First-principles data

When one impact of a neutral 25 eV F atom on fluorinated ($\bar{1}$11) facet of m-HfO$_2$ carrying 18.3 F per nm² (θ = 0°, impact point 0.1 Å from the uppermost Hf atom, impact parameter 0.54 Å to an F at +1.8 Å and 0.10 Å to an Hf at 0 Å relative to the top, T$_s$ = 0 K, depth positive below the highest host atom, negative above) is calculated with r2SCAN molecular dynamics (remark: one trajectory, not a mean), the shortest projectile–atom distance in the 25.7 fs snapshot is 2.05 Å, the shortest projectile–atom distance in the 33.2 fs snapshot is 1.74 Å, the shortest projectile–atom distance in the 56.8 fs snapshot is 2.10 Å, the shortest projectile–atom distance in the 114.6 fs snapshot is 2.07 Å, the shortest projectile–atom distance in the 142.3 fs snapshot is 1.86 Å and the shortest projectile–atom distance in the 225.9 fs snapshot is 1.94 Å.
When one impact of a neutral 25 eV H atom on restructured bare β-Si$_3$N$_4$(0001) surface (target at 0 K, bombarded at normal incidence, line of incidence 1.78 Å from N (0.8 Å below the surface) and 0.46 Å from Si (1.9 Å below), depth zero at the highest host atom, negative on the vacuum side) is calculated with r2SCAN molecular dynamics (remark: one trajectory, not a mean), the shortest projectile–atom distance in the 5.2 fs snapshot is 0.99 Å, the shortest projectile–atom distance in the 6.2 fs snapshot is 1.40 Å, the shortest projectile–atom distance in the 10.2 fs snapshot is 1.41 Å, the shortest projectile–atom distance in the 15.2 fs snapshot is 1.65 Å, the shortest projectile–atom distance in the 20 fs snapshot is 1.82 Å and the shortest projectile–atom distance in the 23.8 fs snapshot is 3.02 Å.
We ran r2SCAN molecular dynamics on one impact of a neutral 25 eV Cl atom on clean Si(100)-p(2×2) with buckled dimers (incident at 90° to the surface plane, undeflected path 1.79 and 0.84 Å from Si atoms at the top and 1.4 Å below it, respectively, target temperature 0 K, depth increasing inward from the highest host atom) (remark: one trajectory, not a mean) and found that its shortest projectile–atom distance in the 0.8 fs snapshot is 3.76 Å, its shortest projectile–atom distance in the 6.1 fs snapshot is 3.22 Å, its shortest projectile–atom distance in the 11.3 fs snapshot is 2.70 Å, its shortest projectile–atom distance in the 16.5 fs snapshot is 2.24 Å, its shortest projectile–atom distance in the 21.6 fs snapshot is 1.87 Å and its shortest projectile–atom distance in the 27.2 fs snapshot is 1.77 Å.
We ran r2SCAN molecular dynamics on one impact of a neutral 50 eV Ar atom on low-quartz SiO$_2$(0001) with 9.7 geminal silanols per square nanometre, in which 6.3 OH per square nanometre have been exchanged for F (θ = 0°, impact parameters 0.42 Å to the topmost F and 1.70 Å to H 0.1 Å below the top, T = 0 K, depth z positive into the slab from the highest host atom, z < 0 above it) (remark: one trajectory, not a mean) and found that its shortest projectile–atom distance in the 0.8 fs snapshot is 3.25 Å, its shortest projectile–atom distance in the 5 fs snapshot is 2.60 Å, its shortest projectile–atom distance in the 9.2 fs snapshot is 1.98 Å, its shortest projectile–atom distance in the 13.5 fs snapshot is 1.47 Å, its shortest projectile–atom distance in the 16.2 fs snapshot is 1.37 Å and its shortest projectile–atom distance in the 20.2 fs snapshot is 1.58 Å.
When one impact of a neutral 50 eV Ar atom on F-bearing amorphous Al$_2$O$_3$, rearranged (impinging along the normal, 0.1 Å off the middle of the widest gap between top atoms, lateral distances 0.39 Å to Al sitting 1.4 Å below the top and 1.55 Å to O sitting 0.9 Å below the top, 0 K slab, depths referenced to the host's top atom (positive below, negative above)) is calculated with r2SCAN molecular dynamics (remark: one trajectory, not a mean; a learned potential made the glass), the shortest projectile–atom distance in the 33.1 fs snapshot is 2.22 Å, the shortest projectile–atom distance in the 52.9 fs snapshot is 2.57 Å, the shortest projectile–atom distance in the 102.1 fs snapshot is 2.68 Å, the shortest projectile–atom distance in the 124.8 fs snapshot is 2.78 Å, the shortest projectile–atom distance in the 146.2 fs snapshot is 2.56 Å and the shortest projectile–atom distance in the 187.4 fs snapshot is 3.21 Å.